Computed values

With r2SCAN, we obtain for Hf3Fe2In3 (space group P-62m, #189) an average imaginary part of the interband relative permittivity (800–2500 nm) of 37.
With r2SCAN, we obtain for Sr2Ca2In2N (space group I4_1/amd, #141) an average imaginary part of the interband relative permittivity (800–2500 nm) of 9.4.
Calculations on Hf2SiAs3 (space group P-4m2, #115) with r2SCAN yield an average imaginary part of the interband relative permittivity (800–2500 nm) of 25.
Calculations on YTa4C4 (space group I4/m, #87) with r2SCAN yield an average imaginary part of the interband relative permittivity (800–2500 nm) of 32.
Calculations on FePd4Cu3 (space group P4/mmm) with r2SCAN yield an average imaginary part of the interband relative permittivity (800–2500 nm) of 44.
With r2SCAN, we obtain for YIr2Sn2 (space group P4/nmm, #129) an average imaginary part of the interband relative permittivity (800–2500 nm) of 34.
With r2SCAN, we obtain for Ti3V2B6 (space group Cmmm) an average imaginary part of the interband relative permittivity (800–2500 nm) of 24.
With r2SCAN, we obtain for RbPtPb2 (space group Cmcm) an average imaginary part of the interband relative permittivity (800–2500 nm) of 19.
Calculations on BaRu4B4 (space group P4_2/n, #86) with r2SCAN yield an average imaginary part of the interband relative permittivity (800–2500 nm) of 29.
Calculations on TaNiSe3 (space group Ama2, #40) with r2SCAN+rVV10 yield an average imaginary part of the interband relative permittivity (800–2500 nm) of 15.
Calculations on HoAuIn (space group P-62m, #189) with r2SCAN yield an average imaginary part of the interband relative permittivity (800–2500 nm) of 27.
Calculations on Ni8Bi8SI (space group P4) with r2SCAN yield an average imaginary part of the interband relative permittivity (800–2500 nm) of 16.
Calculations on CaLaY2As4 (space group P2/m) with r2SCAN+rVV10 yield an average imaginary part of the interband relative permittivity (800–2500 nm) of 13.
Calculations on YMn2C2 (space group Fddd, #70) with r2SCAN yield an average imaginary part of the interband relative permittivity (800–2500 nm) of 30.
Calculations on HfPd2Al5 (space group I4/mmm) with r2SCAN yield an average imaginary part of the interband relative permittivity (800–2500 nm) of 27.
With r2SCAN+rVV10, we obtain for PdRh3Se8 (space group C2/m, #12) an average imaginary part of the interband relative permittivity (800–2500 nm) of 31.